{"formula": "amorphous SiO₂ surface with an OH density of 4.1 nm⁻²", "case": "reaction O-H* + ZrCp(NMe2)3 → O-Zr(NMe2)3* + CpH (ZrCp(NMe2)3 = (cyclopentadienyl)tris(dimethylamido)zirconium), A = 1.45 nm², P = 10 Pa", "xc": "transition-state theory on ωB97M-V//r2SCAN+rVV10", "remark": "r2SCAN+rVV10 missed its lab check on sticking probabilities; a lower path may exist; one patch of a glass that a learned potential made; the saddle may be that of another motion; the slab has a lower form; with estimated vibrations", "log10[k(250 °C)/s⁻¹] for the adsorbed precursor state reacting": -1.3}